DFT results

r-BN (space group R3m, no. 160), neutral H interstitial defect (H_i), 50-atom simulation cell, B-rich chemical potentials by rVV10 -> defect formation enthalpy ΔH_f 3.22 eV
Mg3LaY2Ir3 (space group Amm2), (010) surface, 18.8 Å film by vdW-DF-C09 -> workfunction 2.55 eV